We ran transition-state theory on r²SCAN+rVV10 (no better than guessing on published processes) on the initial uptake of HfCl4 after the inhibitor butanethiol (100 Pa; a full layer wherever it stays) on clean TiC(100) versus amorphous SiO2 with a surface OH density of 4.1 per nm² (precursor at 10 Pa) (remark: this method missed its lab check on sticking probabilities; first steps on ideal surfaces, not a film's selectivity; one patch of a glass that a learned potential made; the slab has a lower form; this approach missed its lab check on selectivity) and found that its log10 of the uptake rate on TiC(100) over that on SiO2 (150 °C) is 0.0, its log10 of the uptake rate on TiC(100) over that on SiO2 (250 °C) is 0.0 and its log10 of the uptake rate on TiC(100) over that on SiO2 (350 °C) is 0.0.